Calculated properties

[DFT (PBE)] AlSc2N3 (aluminum scandium nitride) (Immm, No. 71), (001) surface plane, 9.2 Å film: ionization energy = 3.30 eV
[PBE+D3(BJ)] PbSn3O4 (P4mm), sheet, 2 layers (remark: doubtful): ionization energy = 3.75 eV